Crystal & System & Functional & Magnetization M [Bohr magnetons per atom] \\
\hline
B20 CrGe & noncollinear tetrahedral spin configuration & r2SCAN & 0.0 \\